First-principles data

Zn-doped tetragonal (P42/nmc) ZrO2 with Zn on 3.12% of cation sites and compensating vacancies on 1.56% of O sites, stress-free, one quasi-random Zr31ZnO63 cell / r2SCAN (remark: not checked against measurements) / average high-frequency dielectric constant ε∞: 5.02